First-principles data

Within r²SCAN+rVV10, the reaction O-AlEt2* + H2O2 → O-AlEt(OOH)* + C2H6 (co-reactant's ligand exchange; following O-H* + AlEt3 → O-AlEt2* + C2H6; the grafted Al is bonded to one O and one OH of the surface) on α-cristobalite SiO2(101) at a hydroxyl coverage of 4.9 nm⁻² (one OH per silanol Si) (lateral cell size 1.63 nm²) (remark: not checked against measurements) is found to have a reaction energy from separated reactants to separated products of -1.47 eV, a reaction energy from separated reactants to separated products at the most favorable site found of -1.94 eV and an energy change on going from infinitely separated reactants to surface-bound products, before any desorb of -1.39 eV.
gaseous WCl4(OiPr)2 (name: tetrachlorodiisopropoxotungsten) was studied in binary-encounter-Bethe (BEB) theory on G0W0 levels//ωB97X-D3(BJ) (remark: not checked against measurements), where its peak electron-impact total ionization cross section (TICS) equals 39.7 Å² and its electron energy at which the ionization cross section peaks equals 73 eV.
Within HSE06 ΔSCF on r²SCAN+rVV10 geometries, a Cl atom (bonded to Hf, and to Ga of the surface) of intact adsorbed HfCl4 on bare (010) β-Ga2O3 (surface coverage 0.73 nm⁻²) (remark: its lab check passed, but had no case like this; the surface is metastable, as it has a lower form; at best metastable, as a reacted form is lower; a bond of the surface opens) is found to have a BE(Cl 2p3/2) relative to E_vac of the surface prior to adsorption (single-line experimental calibration) of 205.30 eV.
Within r²SCAN+rVV10//rev-vdW-DF2, CHCHCHCCH(ads) → CHCHCH(ads) + CHC(ads) on NiAl(100) with Al termination (remark: the same calculation in rev-vdW-DF2 missed its lab check) is found to have an energy barrier for the surface reaction from the adsorbed initial state of 1.39 eV.
Within HSE06, the H_{i}-Ti_{Al} complex in 2H-AlN (charge +1, spin 1/2, about Cs symmetry, nucleus: Al with 4 N at 1.86 to 1.98 Å and 1 H at 2.08 Å, 3.07 Å from the atom with the most spin) (remark: this charge is never the stable one) is found to have a ²⁷Al CQ of 12.6 MHz, a quadrupolar asymmetry parameter ηQ of 0.04, a Voronoi spin population of the atom of 0.004 electrons, a PAW-sphere s spin population of the atom of 0.001 electrons and an integrated d spin density inside the atomic PAW sphere of 0.001 electrons.
the short-circuited Au/PbZr0.5Ti0.5O3/Au heterostructure (tetragonal P4mm film, all layers (001)-oriented) (16 cation planes thick, ending in (Zr,Ti)O2 below and PbO above, ordered alloy, fcc Au strained to fit the film, abrupt single-domain model) was studied in r²SCAN+rVV10 (remark: not checked against measurements; sensitive to the k-mesh; such voltages were far off in lab checks, mostly with the wrong sign), where its internal bias voltage at zero displacement field (top minus bottom electron barrier height) equals 0.32 V.
Within r²SCAN with semicore states, an O atom (bonded to 1 In and 3 Zn at 1.94 to 2.24 Å) in amorphous In-Zn oxide (In:Zn = 1:2) (defect-free, quenched sample 5) (remark: such values missed their lab check; a learned potential made the glass) is found to have a nuclear quadrupole coupling constant C_Q of ¹⁷O of -1.49 MHz.
Within PBEsol on r²SCAN geometries, dissolved Rh in Ir (space group Fm-3m) (remark: the same calculation in r2SCAN missed its lab check on differences between solutes) is found to have an equilibrium activation enthalpy of vacancy-assisted diffusion, with its most stable site as the zero of energy of 4.61 eV.
Within DD-r²SCAN, the point defect N_{O} in rutile SnO2 (space group P4_2/mnm) (total magnetization (μB): 1 for q = 0, 0 for q = -1) (remark: such barriers missed their lab check, and real ones can be far lower) is found to have a classical electron capture barrier at charge 0 from the configuration coordinate diagram of 0.02 eV, a non-radiative electron-capture barrier by Marcus theory, starting from charge state 0 of 0.02 eV, a classical activation energy for hole capture at charge -1, from the CC diagram of 1.16 eV and a Marcus activation energy for hole capture by the defect in charge state -1 of 1.07 eV.
Within HSE06, an N dangling bond (backed by two Si) with added Cl near the interface of nitrided SiO2 on Si(001) (d_int = 2.0 Å (in a-SiO2, from interface #2)) (remark: one site in one model; the site was built around H, so may be tight; a lower structure may be missing; not checked against measurements) is found to have a passivation reaction energy referenced to molecular Cl2 (EF at Si mid-gap, negative = exothermic) of 0.69 eV and a ΔE_rxn for passivation (HCl in, 1/2 H2 out, EF at Si midgap, neg. = exothermic) of 1.67 eV.
Within harmonic transition-state theory on optB88-vdW//rev-vdW-DF2, the elementary step Al(N(CH3)2)3Br(ads) → Al(N(CH3)2)3(ads) + Br(ads) on ZrAl3(110) (D0₂₃ structure, Al termination) (remark: the same calculation in rev-vdW-DF2 missed its lab check on barriers) is found to have a 200 °C forward rate constant, log10(k/s⁻¹) of 7.1, a 300 °C forward rate constant, log10(k/s⁻¹) of 8.3, a 400 °C forward rate constant, log10(k/s⁻¹) of 9.1 and a common logarithm of the rate constant of the back reaction in s⁻¹ per site, at 300 °C and unit coverages of 2.8.
Within PBEsol on rescaled r²SCAN geometries, a freestanding [100]-oriented nanowire, 0.47 nm in diameter, of orthorhombic HfSi2 (space group Cmcm) (4 atoms per unit cell, composition HfSi3, T = 300 K, transport along the wire axis) (remark: not checked against measurements) is found to have a conductance in the ballistic limit (Fermi energy shifted by -0.2 eV) of 3.83 G₀, a conductance in the ballistic limit (Fermi energy shifted by -0.1 eV) of 2.92 G₀, a conductance in the ballistic limit (Fermi energy shifted by +0.1 eV) of 2.06 G₀ and a conductance in the ballistic limit (Fermi energy shifted by +0.2 eV) of 2.42 G₀.
Within LDA, a bilayer of MoSiGeN4 (N-Si-N-Mo-N-Ge-N from the bottom) on MoSi2N4 midway between AbBcBbA BcCaCcB and AbBcBbA CaAbAaC stacking (sites lettered from the bottom, anions in capitals, strained to a common lattice) (remark: not checked against measurements) is found to have a relative energy with respect to AbBcBbA BcCaCcB stacking of 10.60 meV per unit cell, a d_int (distance between the layers' facing atomic planes) of 3.102 angstrom and an out-of-plane potential difference (top minus bottom, in vacuum) of -568.0 mV.
A Ga atom (bonded to 6 O; 3.90 Å from the defect) at an O vacancy holding one H (charge -1; as H on metal; the missing O was bonded to 1 In, 2 Ga and 1 Zn; nearest metals Ga at 1.8 Å, In at 1.9 Å, Ga at 2.3 Å, Zn at 2.3 Å and Ga at 3.5 Å) in amorphous In-Ga-Zn oxide (In:Ga:Zn = 3:2:1) was studied in r2SCAN (remark: not checked against measurements; a learned potential made the glass; metals trap two of the electrons, and in HSE06 such forms are almost never as stable as charge +1; without the cell's charged background, about 0.2 eV higher per unit of positive charge; with the core hole its sign may differ), where its initial-state Ga 1s core-level binding energy shift relative to the Ga average in the defect-free film equals -0.15 eV and its Ga 1s binding energy shift in the initial-state approximation, relative to the same atom without the defect equals -0.03 eV.
Within HSE06, Al on Zr's site next to N on O's site in monoclinic ZrO2 (space group P21/c) (charge -1, spin 1/2, on the O site with 3 Zr at a mean 2.09 Å, about C1 symmetry, nucleus: O with 1 Al at 1.86 Å and 2 Zr at 2.02 to 2.14 Å, 2.76 Å from the atom with the most spin) (remark: this charge is never the stable one) is found to have a l = 1 component of the spin population in the atom's PAW sphere of 0.011 electrons.
adsorbed pyridine on the bare Ni(100) surface (molecular adsorption, coverage 1.04 nm⁻²) was studied in r²SCAN+rVV10, where its E_def(surface) equals 0.22 eV, its adsorbate contribution to the deformation energy equals 0.83 eV, its adsorbate-surface interaction energy E_int at the adsorbed geometry equals -3.73 eV and its non-local van der Waals contribution to the adsorption energy equals -0.61 eV.
A Sb atom (in Cl2Sb; bonded to 2 Cl, and to N of the surface) of the adsorbed product of the step N-H* + SbCl3 → N-SbCl2* + HCl on β-Si3N4(0001) surface with 6.0 NH2 and 6.0 NH groups per nm² (surface coverage 0.67 nm⁻²) was studied in HSE06 ΔSCF on r²SCAN+rVV10 geometries (remark: its lab check passed, but had no case like this; its calibration, in a metal, may not carry over; the product may have lower forms; less sure, as electrons probably drifted into a level that the hole pulls down), where its BE(Sb 3d5/2) relative to E_vac of the surface prior to adsorption (single-line experimental calibration) equals 534.92 eV.
Within r2SCAN, B on Ga's site next to Ca on Ga's site in wurtzite GaN (space group P63mc) (charge -1, Cs symmetry, local vibrational mode: the 2nd highest of 8 found about its light atoms) (remark: the structure may be metastable in r2SCAN) is found to have a Δω_harm (¹¹B→¹⁰B at defect B) of 28.5 cm^-1.
gaseous Co(CO)2 (name: dicarbonylcobalt) was studied in G0W0@ωB97X-D3(BJ)//ωB97X-D3(BJ) (remark: not checked against measurements), where its BE of occupied level 1 (levels counted from the highest, degeneracies grouped) equals 6.8 eV, its BE of occupied level 2 (levels counted from the highest, degeneracies grouped) equals 7.6 eV, its BE of occupied level 3 (levels counted from the highest, degeneracies grouped) equals 7.8 eV, its BE of occupied level 4 (levels counted from the highest, degeneracies grouped) equals 8.5 eV, its BE of occupied level 5 (levels counted from the highest, degeneracies grouped) equals 8.6 eV and its BE of occupied level 6 (levels counted from the highest, degeneracies grouped) equals 9.3 eV.
Within r²SCAN+rVV10 on rescaled rev-vdW-DF2 geometries, Rh in place of one Co atom 0.9 Å below the Co/Si-terminated CoSi(100) surface (remark: the same calculation in rev-vdW-DF2 missed its lab check on pure metals; the slab may have a lower magnetic state; the clean slab may be magnetic) is found to have an incorporation energy of Rh in place of Co with respect to crystalline Rh and ferromagnetic crystalline Co of -0.67 eV.
Cl at the Σ3 (111)[1-10] symmetric tilt grain boundary in bcc W (interstitial, 1.44 solute atoms per nm²) was studied in PBEsol + Landauer transport (remark: the same calculation in r2SCAN missed its lab check on pure metals' clean boundaries; may not be converged), where its excess specific resistance relative to the clean boundary equals -0.25 fΩ m², its resistance–area product (RA) equals 1.17 fΩ m², its average probability of electron reflection equals 52.0 % and its Landauer–Büttiker conductance per unit area equals 0.4459 ×10¹⁵ S/m².
Bi on Ge's site next to S on Ge's site in diamond-cubic Ge (space group Fd-3m) (at the measured lattice, charge 0, spin 1/2, about Cs symmetry, nucleus: Ge with 4 Ge at 2.45 Å, 6.15 Å from the atom with the most spin, mean of 2 alike) was studied in r²SCAN on HSE06 geometries (remark: this charge is never the stable one; sensitive to the k-mesh; the isotropic part lacks core polarization), where its ⁷³Ge isotropic HF parameter a equals -16.4 MHz and its ⁷³Ge anisotropic hf coupling A_aniso (A∥ = A_iso + 2A_aniso) equals -1.30 MHz.
an isolated Ag adatom on Cu(110) under 1.5% biaxial compressive strain was studied in transition-state theory on PBEsol with r²SCAN+rVV10's prefactor (remark: not checked against measurements), where its hopping rate per path in the second easiest direction at 25 °C equals 1.4e-05 s⁻¹, its hopping rate per path in the second easiest direction at 100 °C equals 0.042 s⁻¹, its hopping rate per path in the second easiest direction at 250 °C equals 390 s⁻¹ and its hopping rate per path in the second easiest direction at 400 °C equals 62000 s⁻¹.
free-standing monolayer 1H-MoS2 with a vacancy of one Mo and all its six S neighbours (supercell of the sheet containing 74 atoms) was studied in r²SCAN+rVV10, where its net spin moment equals 6 μ_B, its radius of the widest straight channel through the sheet (to the nuclei) equals 3.09 Å and its largest displacement of an atom as the defect relaxes equals 0.31 Å.